Task: estimate the r2SCAN-D4//ωB97X-D3(BJ) result for the gas-phase ion-pair formation e⁻ + BMe2(O2CH) → BMe(O2CH)⁺ + CH3⁻ + e⁻ (remark: not checked against measurements).
Answer: thermochemical threshold energy at 0 K 10.56 eV

Task: estimate the r2SCAN-D4//ωB97X-D3(BJ) result for the gas-phase electron–SiCl2Br2 collision process yielding the SiClBr2⁺ fragment ion, a neutral Cl atom and 2 free electrons (remark: not checked against measurements).
Answer: thermochemical threshold energy at 0 K 12.20 eV

Task: estimate the B2GP-PLYP-D3(BJ)//ωB97X-D3(BJ) result for the gas-phase dissociative electron attachment e⁻ + InEtCl → InEt⁻ + Cl (remark: not checked against measurements).
Answer: thermochemical threshold energy at 0 K 2.67 eV

Q: What does ωB97M-V//ωB97X-D3(BJ) give for the gas-phase dissociative electron attachment e⁻ + Te(SiH3) → Te⁻ + SiH3 (remark: not checked against measurements)?
A: The thermochemical threshold energy at 0 K is 0.78 eV.

Task: estimate the CCSD(T)//ωB97X-D3(BJ) result for the dissociative (e,2e) reaction of gas-phase C2F leading to neutral C2 and the F⁺ ion (parent molecule: fluoroethynyl radical) (remark: not checked against measurements).
Answer: thermochemical threshold energy at 0 K 21.98 eV

Q: What does r2SCAN-D4//ωB97X-D3(BJ) give for the gas-phase electron–ZrCl2Br2 collision process yielding the ZrClBr2⁺ fragment ion, a neutral Cl atom and 2 free electrons (remark: not checked against measurements)?
A: The thermochemical threshold energy at 0 K is 12.58 eV.

Q: What does B2GP-PLYP-D3(BJ)//ωB97X-D3(BJ) give for the EI fragmentation pathway SnO + e⁻ → Sn⁺ + O + 2e⁻ (gas phase) (remark: not checked against measurements)?
A: The thermochemical threshold energy at 0 K is 12.57 eV.

Task: estimate the PBE0-D3(BJ)//ωB97X-D3(BJ) result for the electron-induced dipolar dissociation of gaseous GeO(OH) into O⁻ and Ge(OH)⁺ (remark: not checked against measurements).
Answer: thermochemical threshold energy at 0 K 9.61 eV

Q: What does ωB97M-V//ωB97X-D3(BJ) give for the gas-phase dissociative ionization e⁻ + PHMe → PMe⁺ + H + 2 e⁻ (remark: not checked against measurements)?
A: The thermochemical threshold energy at 0 K is 11.90 eV.

Q: What does PBE0-D3(BJ)//ωB97X-D3(BJ) give for the gas-phase dissociative electron attachment e⁻ + HfCp2(OH)2 → HfCp(OH)2⁻ + Cp (remark: not checked against measurements)?
A: The thermochemical threshold energy at 0 K is 3.50 eV.

Task: estimate the r2SCAN-D4//ωB97X-D3(BJ) result for the gas-phase dissociative ionization e⁻ + NiPr → iPr⁺ + N + 2 e⁻ (parent molecule: isopropylnitrene) (remark: not checked against measurements).
Answer: thermochemical threshold energy at 0 K 10.43 eV

Task: estimate the CCSD(T)//ωB97X-D3(BJ) result for the gas-phase dissociative ionization e⁻ + GeF3(OH) → GeF2(OH)⁺ + F + 2 e⁻ (remark: not checked against measurements).
Answer: thermochemical threshold energy at 0 K 14.63 eV